Within LAK on r2SCAN geometries, a Ga atom (bonded to 4 O; 3.47 Å from the defect) at an O vacancy holding one H (charge +1; as H on metal; the missing O was bonded to 1 In, 1 Ga and 2 Zn; nearest metals Ga at 1.9 Å, Zn at 2.0 Å, In at 2.1 Å, Zn at 2.6 Å and Ga at 3.5 Å) in a-InGaZnO₄ obtained at a quenching rate of 270 K ps⁻¹ (remark: such values missed their lab check; a learned potential made the glass) is found to have a nuclear quadrupole coupling constant C_Q of ⁷¹Ga of 19.2 MHz.